DFT results

* fluorite CaF2, carbon substituting for calcium: DFT-HSE06 (remark: this charge state isn't settled) distance from the C atom to its nearest neighbour, F (charge -2) 1.32 Å, displacement of the C atom from the lattice site (charge -2) 1.84 Å, distance from the C atom to its nearest neighbour, F (charge -3) 1.79 Å, displacement of the C atom from the lattice site (charge -3) 2.18 Å